Computed values

bixbyite diindium trioxide, point defect Si_In, indium site of S6 point symmetry, charge q = +1, scattering from mobile carriers omitted by PBEsol (partly with r2SCAN force constants) + T-matrix and Boltzmann transport (remark: the same calculation in r2SCAN missed its lab check on dopants that give free carriers; the defect's scattering is probably a little low) -> threshold defect concentration (lowering the lattice thermal conductivity at 300 K by 10%) 1.3e+20 cm⁻³